HISS gives the (11-20) facet of CdZn3Se3Te (space group No. 156) (thickness t = 6.2 Å) a conduction band minimum below the vacuum level of 3.31 eV.

HSE gives Ge_Pt[0] in a sheet of Ge2PtS2Te2 (calculated in a cell of 35 atoms) an ionization energy of 6.16 eV.

GGA-PBEsol gives the (110) surface of Pd2NiAu (space group P4/mmm) (5.9 Å film) an average DOS within approximately ±0.2 eV of the Fermi level of 1.342 states/eV per atom, a spin polarization near the Fermi level of -65.16 % and a highest spin moment of any atom of 0.978 μB.

HSE predicts that Vac_Pt[0] (4-fold site) in MgLa2Pt3Sn4 (space group No. 115) (calculated in a cell of 30 atoms) has an average DOS within approximately ±0.4 eV of the Fermi level of 0.321 states/eV per atom.